rev-vdW-DF2 gives atomic H adsorbed on Al-terminated θ-CuAl2(001) precovered with 3.8 (Cp) per nm² (supercell area of 1.83 nm²) (remark: the surface itself rearranges; the search may have missed a lower arrangement of the layer) a shortest bond from adsorbate H to surface Al of 1.72 Å.